Computed values

## Ba2Sr2Fe4O11 (space group Cmmm)
r²SCAN+U results
maximum on-site magnetic moment: 3.87 Bohr magnetons
magnetization: 0.00 T
ferromagnetic stabilization energy relative to the lowest competing magnetic order: -115 meV per magnetic atom

## AsCa4OSb (space group No. 107)
r²SCAN, of the electrons alone, at long wavelengths results
optical refractive index: 2.690
birefringence magnitude: 0.076

## BaMo3Te3 (space group No. 176)
DFT-r2SCAN results
magnetic moment per atom: 0.00 μ_B/atom

## CuZn3AlTe5 (space group C2221)
DFT-r2SCAN results
ΔHf: -0.51 eV/atom